ordered In0.5Ga0.5S [I4/mcm, #140] by r²SCAN → mean phonon frequency ⟨ω⟩ for In atoms 80 1/cm, mean phonon frequency ⟨ω⟩ for Ga atoms 182 1/cm, mean phonon frequency ⟨ω⟩ for S atoms 240 1/cm
ω-WB2 by r²SCAN → ħΩ_p 5.7 eV, ⟨v_F²⟩^(1/2) 0.71 ×10⁶ m/s, total DOS at the Fermi level (both spins) 0.23 per eV per atom, electron–phonon mass-enhancement parameter λ 0.36, transport EPC parameter 0.39, median phonon energy weighted by α_tr²F(ω)/ω 21 meV
ScAl3 [R-3m, #166] by r²SCAN → phonon cutoff energy 43 meV
Ni2Si(P2O7)2 [C2/c, #15] by r2SCAN+U and HSE06 → highest infrared-active longitudinal optical mode frequency 1321 1/cm
YMgPd [P-62m, #189] by r²SCAN → resistivity ρ at 300 K 57.0 uOhm cm
ZnCrTiS4 [Imma] by r2SCAN+U and HSE06 → optical dielectric constant 7.48, lattice contribution to the static dielectric constant 4.19, refractive index n 2.73, birefringence magnitude 0.038, normal-incidence reflectance below the band gap 0.216, optical polarizability 21.3 Å³ per formula unit
Sr2AlRuO6 [Fm-3m, #225] by r²SCAN → Sr RMS displacement per axis at 0 K 0.039 angstrom, Al RMS displacement per axis at 0 K 0.043 angstrom, Ru RMS displacement per axis at 0 K 0.028 angstrom, O RMS displacement per axis at 0 K 0.057 angstrom
Ba(AsF6)F [P-1], at 300 K by r²SCAN → median v_g (heat carriers, highest-κ direction) 1.3 km/s, median relaxation time of heat-carrying phonons along the highest-κ direction 1.6 ps
SrSn4Te5 [Immm, #71], hole-type charge carriers by HSE06 + spin-orbit coupling → absolute Seebeck coefficient S(T = 600 K) at doping level N = 1e+18 cm⁻³ 418 μV/K, absolute Seebeck coefficient S(T = 600 K) at doping level N = 1e+19 cm⁻³ 258 μV/K, absolute Seebeck coefficient S(T = 600 K) at doping level N = 1e+20 cm⁻³ 159 μV/K, absolute Seebeck coefficient S(T = 600 K) at doping level N = 1e+21 cm⁻³ 56 μV/K
BaZrTeO6 [P-31c, #163], free carriers (electrons) by HSE06 + spin-orbit coupling → absolute Seebeck coefficient S(T = 600 K) at doping level N = 1e+18 cm⁻³ -595 μV/K, absolute Seebeck coefficient S(T = 600 K) at doping level N = 1e+19 cm⁻³ -398 μV/K, absolute Seebeck coefficient S(T = 600 K) at doping level N = 1e+20 cm⁻³ -213 μV/K, absolute Seebeck coefficient S(T = 600 K) at doping level N = 1e+21 cm⁻³ -64 μV/K
LiVCl4 [P-1, #2], 300 K by r2SCAN+U+rVV10 → 50% thermal conductivity accumulation frequency 67 1/cm, 90% thermal conductivity accumulation frequency 158 1/cm
NaCl-type BaS by HSE → optical dielectric constant 4.29, refractive index n 2.07, birefringence magnitude 0.000, normal-incidence reflectance below the band gap 0.122, optical polarizability 8.15 Å³ per formula unit; vs measured: electronic permittivity = 4.64 (rock-salt), refractive index = 2.155 (B1, rock salt, at 589 nm)
CuTaS3 [Pnma, #62], 300 K by r²SCAN → 50% thermal conductivity accumulation frequency 40 1/cm, 90% thermal conductivity accumulation frequency 89 1/cm
MgVO2 [R-3m, #166] by PBEsol+U → strongest IR peak position 439 1/cm, maximum IR mode intensity 1377 km/mol, total integrated IR intensity 2232 km/mol, highest infrared-active longitudinal optical mode frequency 665 1/cm
CuInHfS4 [Imma], at 300 K by r²SCAN → cubic anharmonic force as a percentage of the harmonic force at classical thermal displacements 20, percentage contribution of four-phonon processes to the scattering of heat-carrying phonons 15, Wigner coherence term as a percentage of total κ_L 6
TbNi2Si2 [I4/mmm, #139] by r²SCAN → ħΩ_p 5.1 eV, ⟨v_F²⟩^(1/2) 0.47 ×10⁶ m/s, total DOS at the Fermi level (both spins) 0.68 per eV per atom, electron–phonon mass-enhancement parameter λ 0.41, transport EPC parameter 0.45, median phonon energy weighted by α_tr²F(ω)/ω 17 meV